Calculated properties

Within r²SCAN+rVV10, LaAuBi in R-3m is found to have a G of 22.0 GPa, a Young's modulus of 59.5 GPa, a Poisson's coefficient ν of 0.35, a theoretical density of 10.4 g/cm3, an inverse volume compressibility of 66.7 GPa and an A^U of 0.68.
Within r²SCAN, Sr<sub>2</sub>Rh<sub>4</sub>SnBi<sub>3</sub> in P-4m2 is found to have a density of states at the Fermi energy of 0.55 per eV per atom.
The 119Sn nuclear gamma resonance (NGR) spectrum of AuSn<sub>4</sub> in I4<sub>1</sub>/a was studied in r²SCAN, where its chemical isomer shift of tin relative to SnO<sub>2</sub> or CaSnO<sub>3</sub> equals 2.76 mm/s, its tin quadrupole splitting Δ equals -0.37 mm/s, its tin electric field gradient (V<sub>zz</sub>) equals 4.43 ×10²¹ V/m² and its η of the EFG at Sn equals 0.20.
Within r²SCAN, Sc<sub>8</sub>AsSe<sub>3</sub>S<sub>4</sub> in R-3m is found to have an imaginary dielectric function ε<sub>2</sub> (interband only) at 0.5 eV of 38, an imaginary dielectric function ε<sub>2</sub> (interband only) at 0.75 eV of 16, an imaginary dielectric function ε<sub>2</sub> (interband only) at 1 eV of 19, an imaginary dielectric function ε<sub>2</sub> (interband only) at 1.25 eV of 15, an imaginary dielectric function ε<sub>2</sub> (interband only) at 1.5 eV of 9.2 and an imaginary dielectric function ε<sub>2</sub> (interband only) at 2 eV of 4.3.